Computed values

| Compound | Symmetry | Case | Theory | Remark | net magnetization [μB per atom] |
|---|---|---|---|---|---|
| CoAg2Cu2 | I4/mmm | - | HSE | - | 0.35 |
| Mn1 Pd2 | Cmcm | - | GGA-PBEsol | not the ground state | 1.48 |
| Hf4Ta4MnFe7 | P-43m | - | r²SCAN | - | 0.21 |
| Rh3 Ru5 | Im-3m | - | PBEsol+SOC | - | 0.33 |
| Bi1 Mn2 Rh3 | P-3m1 | - | PBEsol+SOC | - | 1.54 |
| HfCrNb2C4 | C2/m | spins ferromagnetic | r²SCAN | - | 0.28 |
| Co2 Ni1 Pt1 | Pmma | under 8 GPa pressure | GGA-PBEsol | - | 1.05 |
| Pt7Ni | Fm-3m | - | HSEsol | doubtful: the run may have ended in a false, metastable or unconverged electronic or spin state | 0.52 |
| Hf2 S2 Se4 V1 | P-3m1 | [0001] axis strained by +1.6%, remaining dimensions unchanged | r2SCAN+rVV10 | - | 0.12 |
| Fe1 Mn4 Pd4 Pt1 | P4mm | same cell size and shape as Mn4FePtNi4 | r²SCAN | - | 2.07 |
| Al1 Co2 Mo1 | Fm-3m | - | GGA-PBEsol | - | 0.62 |
| Au1 Fe1 Pd2 | R-3m | - | PBEsol+SOC | - | 0.89 |
| Fe1 Pt2 Rh1 | I-4m2 | - | HSE | - | 1.32 |
| C14H10Br4FeS9 | P-1 | at 4 GPa | vdW-DF-cx | - | 0.13 |
| Co3 Fe8 Mn1 Pd4 | P4mm | - | TM | - | 1.82 |
| Cu6 Mn1 Ni5 | Immm | under 3 GPa pressure | GGA-PBEsol | - | 0.40 |